Simulation summary

Calculations on a S-for-O substitution in rutile tin dioxide (P4_2/mnm) (net spin moment: 0 μB for charge +6, 1 μB for charge +5, metastable defect configuration for charge +5) with r2SCAN + one-dimensional multiphonon theory with HSE06 coupling (remark: it has rearranged away from the named sites; one charge is never the lowest (negative U); the same atoms are lower as another defect; an unsure charge correction; the carrier changes its orbital on the way; from an extrapolated curve; other routes probably dominate; such values missed their lab check badly, and real capture can be far faster) yield an electron trapping cross-section at 300 K, direct multiphonon mechanism, trap charge +6 before capture of 5.7e-15 cm².
Calculations on an In atom (with a share of the trapped electrons; neighbours O at 2.17, 2.18, 2.18 and 2.24 Å; nearest metal Ga at 3.09 Å; 1.96 Å from the defect) at an O vacancy (charge 0; the missing O was bonded to 3 In and 1 Ga; nearest metals Ga at 1.5 Å, In at 2.0 Å, In at 2.4 Å, In at 2.5 Å and Ga at 3.5 Å) in amorphous ternary oxide containing indium and gallium in a mole ratio of 1 to 1 with HSE06 ΔSCF on r2SCAN geometries (remark: not checked against measurements; a learned potential made the glass) yield an In 3d core-level binding energy shift relative to the In average in the defect-free film of -0.38 eV.
With DFT-HSE06, we obtain for a Nb-for-In substitution in ordered In0.5Al0.5P (P-4m2) (remark: less sure for a partly filled d or f shell) an ε(+1/0) − E_v of 0.87 eV and an E_c − ε(+1/0) of 1.40 eV.
Calculations on an O atom (bonded to 2 Ga and 2 Zn; 3.00 Å from the defect) at interstitial H (charge -1; as H on metal; nearest metals Zn at 1.6 Å, Zn at 1.8 Å, Zn at 2.9 Å, In at 3.3 Å and Ga at 3.5 Å) in amorphous indium gallium zinc oxide with an atomic ratio of In:Ga:Zn = 1:2:1 with DFT-r2SCAN (remark: not checked against measurements; a learned potential made the glass; usually not the lowest form at this charge; includes a lasting rearrangement of the glass; without the cell's charged background, about 0.2 eV higher per unit of positive charge; with the core hole its sign may differ) yield an initial-state oxygen 1s core-electron binding energy minus its mean value in the film without defects of 0.75 eV and a ΔE_B(O 1s, initial state) with respect to the same site in the defect-free cell of -0.10 eV.
With r2SCAN ΔSCF on r2SCAN+rVV10 geometries, we obtain for a Cl atom (bonded to Hf; one of 2 alike) of intact adsorbed HfCl4 on bare Si0.5Ge0.5(100) in the p(2×2) buckled-dimer reconstruction (adsorbate coverage of 0.82 per nm²) (remark: its lab check passed, but had no case like this; one random arrangement of the alloy; less sure, as electrons probably drifted into a level that the hole pulls down) an E_B(Cl 2p3/2) (adsorbate-free surface E_vac = 0, calibrated to one experimental line) of 203.75 eV.
With DFT-r2SCAN, we obtain for an O atom (bonded to 2 Ga and 1 Zn; 2.82 Å from the defect) at interstitial H (charge -1; as a hydroxyl; nearest metals Ga at 2.5 Å, Ga at 2.5 Å, Ga at 2.6 Å, Ga at 3.0 Å and Ga at 3.1 Å) in amorphous ternary oxide containing gallium and zinc in a mole ratio of 2 to 1 (remark: such values missed their lab check; a learned potential made the glass; metals trap two of the electrons; includes a lasting rearrangement of the glass; the sign means little, as η is near 1) a nuclear quadrupole coupling constant C_Q of ¹⁷O of -5.30 MHz and a η (EFG) of 0.99.
With TASK, we obtain for an S vacancy with added 2 F near the interface of amorphous Al2O3 on monolayer MoS2 (1.5 Å into the monolayer MoS2 from interface 1) (remark: one site in one model; shallow levels aren't counted; includes a wider rearrangement of the stack; its depth differs with its charge) an energetically favored charge state with E_F at the top of the valence band of monolayer MoS2 of 0.00 e and a most stable charge state for E_F at the CBM of single-layer MoS2 of -1 e.
With r2SCAN+rVV10, we obtain for the band of the in-plane vibration of H bonded to three Ru (the higher in wavenumber of 2 such; one mode per cell) at the reacting site after the step SiHMe3 → SiMe3* + H* on clean Ru(0001) (1.0 nm² surface cell) (remark: not checked against measurements; the product may have lower forms) an IR band intensity per simulation cell (electric field along the surface normal) of 3.5 km/mol.